Simulation summary

[r²SCAN] tetragonal Ti2Gd2O5S2 (I4/mmm): surface energy weighted by Wulff facet area fractions = 0.63 J m⁻², fraction of the Wulff shape covered by the predominant {hkl} family = 61 %, flatness of the crystal's equilibrium form = 2.9, elongation of the Wulff polyhedron = 1, degree of sphericity of the equilibrium crystal habit = 0.74, energy of formation of a 5 nm nanocrystal = -3.073 eV/atom
[r²SCAN] cubic Zn4LiP11 (F-43m): formation energy = 0.04 eV/atom
[r²SCAN] cubic Cd3Ir2 (P4_132): K_0 = 157 GPa
[HSE06] La4Mg3W3O18 (C2): net magnetization = 0.00 μB/atom
[r²SCAN] (101)-oriented tetragonal ordered Hf0.5Zr0.5O2 surface (I4_1/a): surface energy σ = 1.47 J m⁻²
[r2SCAN+rVV10] (010)-oriented orthorhombic Ti2GaKO6 surface (Cmcm): depth of the valence band maximum below the vacuum level in semilocal DFT = 4.57 eV, electron affinity χ from a semilocal functional = 1.00 eV
[r2SCAN+U] orthorhombic Fe7ZnSi4O16 (Pmn2_1): theoretical density = 4.45 g/cm³, energy above the convex hull of competing phases = 10 meV/atom
[r²SCAN] trigonal ZnRh3Fe2 (P-3m1): formation energy = -0.36 eV/atom
[r²SCAN] orthorhombic Ti3Sc2Ge4 (Pnma): shear modulus μ = 76 GPa, Young's modulus (Y) = 187 GPa
[a learned potential, on a structure that the potential relaxed and DFT didn't] monoclinic WCu3La4O12 (P2_1/c): volume of the MLFF-optimized structure without DFT optimization = 12.71 A^3/atom, formation energy from a machine-learning potential on its own relaxed structure without DFT relaxation = -2.623 eV/atom, MLIP energy above competing phases (MLIP-relaxed structure, no DFT relaxation) = 31 meV/atom
[r2SCAN+rVV10] AlSi2B4O5N4(OH) (P-1): energy gain on self-trapping of an excess electron = 0.68 eV, separation between the self-trapped electron level and the bottom of the conduction band = 4.02 eV
[PBEsol] LuHfN2 (R-3m): shear modulus μ = 179 GPa, Young's modulus (Y) = 428 GPa
[HSE06] Zr2SnO5 (P21/c): net magnetization = 0.00 μB/atom
[r²SCAN] tetragonal Mn13Si3 (P4mm): volume = 12.5 A^3/atom
[r²SCAN] Tm4RhIn (F-43m), neutral In vacancy, In-rich: defect formation enthalpy ΔH_f = 2.64 eV
[r2SCAN+rVV10] trigonal YbSr6Ba2S9 (P-31m): K_0 = 53 GPa
[r2SCAN+U] monoclinic Ti5PtO12 (P2/c): net magnetization = 0.00 μB/atom
[r²SCAN] KZr2TiN4 (R-3m): K_0 = 161 GPa
[the study of a defect (r2SCAN+rVV10, against HSE06's band edges)] cubic HfPtBa2O6 (Fm-3m), oxygen vacancy defect (Vac_O): mid-gap defect formation energy in the most favourable chemical-potential limit = 2.12 eV
[r2SCAN+D4] trigonal BSCl (P-3m1): volume = 16.8 A^3/atom
[r2SCAN+rVV10] tetragonal CrZn4N4S (I-4): formation energy = -0.38 eV/atom
[r²SCAN] tetragonal Al4NiFe3 (P4/mmm), neutral iron vacancy defect (Vac_Fe), Fe-rich: defect formation enthalpy ΔH_f = 1.16 eV
[r²SCAN] triclinic Sn3SiO12P2 (P1): K_0 = 54 GPa
[r²SCAN] (114)-oriented tetragonal In2Ba2O5 surface (I4_122) (remark: may be polar): surface energy σ = 0.88 J m⁻²
[r²SCAN] trigonal HfBaSi3O9 (P321): K_0 = 72 GPa
[r²SCAN] rhombohedral ThNH (R-3m): net magnetization = 0.00 μB/atom
[r²SCAN] tetragonal Sn2Ga3Rh2Ni2 (P4/nmm): volume = 15.3 A^3/atom
[r²SCAN] orthorhombic SnRh2Ac (Cmcm), slab: large (remark: −0.92 eV on another face): r²SCAN adsorption energy of NH3 = -0.61 eV
[r²SCAN] tetragonal ordered Sn0.1Ge0.2Si0.7 (I-4m2): calculated electronic band gap = 0.27 eV
[r2SCAN+rVV10] monoclinic RuNiTe4 (P2_1/c): net magnetization = 0.00 μB/atom
[r²SCAN] monoclinic Nb2Pb2Sr7N6 (C2): theoretical density = 5.34 g/cm³, energy above the convex hull of competing phases = 52 meV/atom, cohesive energy = 4.58 eV/atom
[r²SCAN] Hf13Mo3N16 (Pm-3m), neutral N vacancy: change in net spin moment caused by a single vacancy = 0.00 Bohr magnetons